At the RPBE on rescaled r2SCAN geometries level, a pair of substitutional manganese (replacing molybdenum) and interstitial nitrogen atoms in Mo in Im-3m (108-site supercell, pair separation 3.52 Å, 2 common host neighbors, N coordinated by 6 Mo) (remark: not checked against measurements; the functionals find different magnetic states; the interaction reaches far, so further shells and periodic images may matter) shows a binding energy (positive if they attract) of 0.114 eV. At the RPBE on rescaled r2SCAN geometries level, the Ti-H pair (Ti on Ru's site and interstitial H) in Ru in P63/mmc (96-site supercell, 1.98 Å apart, sharing 4 host neighbours, H beside 5 Ru) (remark: not checked against measurements) shows a binding energy (positive if they attract) of 0.152 eV.